Calculated properties

## wurtzite AlN (P63mc), vacancy of N next to interstitial H, charge -1, C1 but nearly Cs symmetry, local vibrational mode: the 2nd highest of 3
PBEsol at r2SCAN's lattice results
harmonic wavenumber: 1284 cm-1

## 4H-SiC (P63mc) with S on 1.56% of the C sites (7.6×10²⁰ cm⁻³), periodic array of neutral dopants, site beside 4 Si (hexagonal), at the undoped r2SCAN lattice, site symmetry m, no spin-orbit coupling
HSE06 on r2SCAN geometries results
remark: not checked against measurements; another form is close in energy, and other methods may prefer it
calculated mean energy of the impurity band in the gap (above the valence band edge): 2.32 eV
calculated bottom of the impurity band in the gap (above the valence band edge): 2.02 eV
calculated top of the impurity band in the gap (above the valence band edge): 2.44 eV
filling of the impurity band in the gap: 100 %
share on S of the impurity band in the gap: 3 %
share on S's neighbors of the impurity band in the gap: 26 %

## SiH3(NMe2) adsorbed on Pt(111), with a quarter layer of O in fcc hollows (2×2), coverage 0.94 per nm², intact
rev-vdW-DF2 results
remark: not checked against measurements; at best metastable, as a reacted form is lower in r2SCAN+rVV10
adsorption energy (negative if bound): -1.00 eV

## amorphous In-Ga-Zn oxide (In:Ga:Zn = 2:1:3), Zn atom (bonded to 5 O; 2.54 Å from the defect) at interstitial H (charge -1; as a hydroxyl; nearest metals Zn at 2.3 Å, Zn at 2.4 Å, Zn at 2.5 Å, Zn at 2.6 Å and In at 2.8 Å)
r2SCAN meta-GGA results
remark: such values missed their lab check; a learned potential made the glass; metals trap two of the electrons, and in HSE06 such forms are almost never as stable as charge +1; includes a lasting rearrangement of the glass
quadrupole coupling C_Q of ⁶⁷Zn: 26.0 MHz
field-gradient asymmetry η: 0.35

## interstitial Li in amorphous Ti₄₂Si₈N₅₀, relaxed from the largest voids, mean over sites
r2SCAN meta-GGA results
remark: not checked against measurements; a learned potential made the glass; the glass settled further at some sites
solution energy (against bulk Li): -1.03 eV

## reactant complex of the gas-phase protolysis Cu(P(CH3)3)(acac) + CH3OH → Cu(P(CH3)3)(CH3O) + Hacac, singlet; Hacac: acetylacetone (enol), acac: acetylacetonate
PW6B95-D3(BJ)//ωB97X-D3(BJ) results
remark: not checked against measurements
enthalpy at 298 K relative to the separated reactants: -42.9 kJ/mol

## reaction of TaCl₅ with HBr to form TaBrCl₄ and HCl in the gas phase
ωB97X-D3(BJ) results
reaction entropy at 298 K and 1 bar: 7.2 J/(mol K)
zero-point contribution to the reaction enthalpy: 0.6 kJ/mol

## m-zirconium oxide, Cd_Zr, net spin 1 μB at charge -1 and 0 μB at charge -2
r2SCAN meta-GGA results
remark: one charge is never the lowest (negative U); such energies were too low in their lab check
vertical emission energy if radiative (electron capture at charge -1): 2.79 eV

## W(110) with a 1 ML pseudomorphic Ru cap
r2SCAN+rVV10 results
remark: the slab's magnetism may be an artefact; the clean slab's structure differs between functionals; the added element's arrangement is assumed
work function: 4.6 eV

## alpha-aluminium oxide, Agᵢ, charge 0, spin 1/2, about C3 symmetry, nucleus: O with 4 Al at 1.92 to 2.11 Å and 1 Ag at 2.27 Å, 4.03 Å from the atom with the most spin, mean of 3 alike
PBEsol on HSE06 geometries results
remark: this charge is never the stable one
isotropic ¹⁷O hyperfine coupling a: -13.5 MHz
axial ¹⁷O hyperfine coupling b (A∥ = a + 2b): -1.19 MHz
quadrupole coupling eQVzz/h of ¹⁷O: 1.79 MHz
net spin on the atom (in its Voronoi cell): 0.009 electrons

## the reaction MoO2(acac)2* → MoO(acac)2* + O* on Mo(110) precovered with 14.3 Zn per nm², 1.75 nm² cell, acac: acetylacetonate
rev-vdW-DF2 results
remark: this method missed its lab check on clean surfaces' barriers; it binds differently on the clean surface
energy of the transition state less that on the clean surface, both relative to the gas: 5.48 eV

## Ge–O scission in SiGe oxide by F⁻(aq) (cluster model: Ge(OH)₃-OSiH₃), 6 further explicit waters, etchant at 1 mol/L, associative path
ωB97M-V/SMD//B3LYP-D4 results
remark: this method missed its lab check
Gibbs energy barrier at 25 °C (largest rise from the reactants or any minimum reached first): 53.6 kJ/mol
log10 of the Eyring rate per bond in s⁻¹ (25 °C, 1 mol/L of etchant): 3.4
log10 of the second-order Eyring rate constant per bond in L mol⁻¹ s⁻¹ (25 °C, dilute limit): 4.1

## Ge (germanium), Cr_Ge, at the measured lattice, charge 0, spin 1, about Td symmetry, nucleus: Cr with 4 Ge at 2.47 to 2.48 Å, part of the defect and with the most spin
DD-PBE0 on HSE06 geometries results
remark: not checked against measurements; may be spin-contaminated
quadrupole coupling eQVzz/h of ⁵³Cr: 0.00 MHz

## alpha-cristobalite SiO₂ (101) surface carrying 4.9 × 10¹⁴ single silanols/cm², band of the Si-O stretch of OH bonded to Si (mixed with the bend of OH bonded to Si; motion of the slab's own bonds; 6 modes per cell) at the reacting site before the step Ru(chd)(CO)3 → Ru(chd)(CO)2* + CO (chd = 1,3-cyclohexadiene), 1.6 nm² cell
DFT (PBEsol) results
remark: not checked against measurements; rough, from few k-points
infrared intensity (per cell, summed over both in-plane directions): 750 km/mol

## HfN (hafnium mononitride) (Fm3̄m, No. 225), free-standing 1.05 nm diameter [110] nanowire, 24 atoms per repeat, as Hf12N12
r2SCAN meta-GGA results
remark: magnetic here, unlike the bulk, perhaps spuriously
largest atomic magnetic moment: 0.46 μB
lowest atomic magnetic moment (negative if opposed to the largest): -0.15 μB
net sum of the atomic magnetic moments (per 24-atom cell): 0.63 μB

## HfZrO4 (Pc), F on O's site next to Y on Zr's site, polar orthorhombic phase, Hf and Zr in alternate (001) planes, charge +1, spin 1/2, on the O site with 1 Hf and 2 Zr at a mean 2.11 Å, about C1 symmetry, nucleus: O with 2 Hf at 2.12 to 2.17 Å, 1 Y at 2.37 Å and 1 O at 2.39 Å, with the most spin
r2SCAN on HSE06 geometries results
remark: a lower, rearranged state exists; in a test radical the isotropic part was over 25% off the all-electron value
isotropic ¹⁷O hyperfine coupling a: -78.8 MHz
axial ¹⁷O hyperfine coupling b (A∥ = a + 2b): -90.6 MHz

## a single Pd adatom on bare TaC(100)
transition-state theory on r2SCAN+rVV10 results
remark: this method missed its lab check on barriers
rate per path of hopping in the easiest direction (25 °C): 1.4e+06 s⁻¹
rate per path of hopping in the easiest direction (100 °C): 1.8e+07 s⁻¹
rate per path of hopping in the easiest direction (250 °C): 3.2e+08 s⁻¹
rate per path of hopping in the easiest direction (400 °C): 1.6e+09 s⁻¹

## diamond (carbon), Tc_C, charge +1, spin 1, about Td symmetry, nucleus: C with 3 C at 1.51 Å and 1 Tc at 1.84 Å, 1.84 Å from the atom with the most spin, mean of 4 alike
r2SCAN on HSE06 geometries results
remark: in a test radical the isotropic part was over 25% off the all-electron value
isotropic ¹³C hyperfine coupling a: -12.6 MHz
axial ¹³C hyperfine coupling b (A∥ = a + 2b): 0.05 MHz

## InAs(110) surface without adsorbates, neutral Ge atom on In's site, 1.57 nm² cell
r2SCAN+rVV10 results
Bader charge of the Ge atom (in the top atomic layer): 0.36 e
Bader charge of the Ge atom (in the second atomic layer): 0.47 e
Bader charge of the Ge atom (in the third atomic layer): 0.49 e
Bader charge of the Ge atom (in the fourth atomic layer): 0.50 e
Bader charge of the Ge atom (in the sixth atomic layer): 0.50 e

## oxygen vacancy (V_O) close to the interface between amorphous ZrO₂ and amorphous SiO₂, 0.3 Å into the amorphous SiO2 from interface 2, at a site bonded to 1 Si + 2 Zr
r2SCAN meta-GGA results
remark: one site in one model; shallow levels aren't counted; includes a wider rearrangement of the stack
stable charge with the Fermi level at the VBM of amorphous ZrO2: 2 e
stable charge with the Fermi level at the CBM of amorphous ZrO2: 0.00 e

## HfC (Fm-3m), dissolved Ru, rich limits set by the pure elements or spontaneous vacancies, ignoring other compounds
optB86b-vdW on r2SCAN geometries results
remark: the same calculation in r2SCAN missed its lab check
equilibrium activation energy of diffusion by C vacancies, from its most stable site (Hf-rich): 4.11 eV
equilibrium activation energy of diffusion by C vacancies, from its most stable site (C-rich): 8.36 eV

## non-crystalline Ga₂O₃, reaction Ga-O + H2S → Ga-SH + H-O of one molecule with one Ga-O bond, at one 1.79 Å bond picked for a low transition state and for a low product, with the attacked Ga bonded to 4 O, and the leaving O to 2 Ga at an angle of 103° to the bond
r2SCAN+rVV10 results
remark: this method missed its lab check on reaction energies; a learned potential made the glass; other bonds change too; the search is unsure in glasses with a metal; the molecule falls apart with next to no barrier; the attacked bond doesn't fully break
reaction energy (from the free gas and the empty glass, negative if favourable): -1.11 eV

## V_O near an interface of HfO₂/SiO₂/Si(001), 1.7 Å into the amorphous SiO2 from interface 3, the second interface of SiO2 with HfO2, at a site bonded to 2 Si
r2SCAN meta-GGA results
remark: one site in one model; a metastable level in HSE06; not converged with the cell's size; the same calculation in HSE06 missed its lab check
transition level above valence band of Si (+2/+1): 0.61 eV

## CH₂CCHC(CH₂)O* → CH₂CCHCCH₂* + O* step on the (001) face of Al/Cu-terminated η2-CuAl, indexed with b < c < a
rev-vdW-DF2 results
remark: not checked against measurements
reaction energy (each species adsorbed separately): -0.20 eV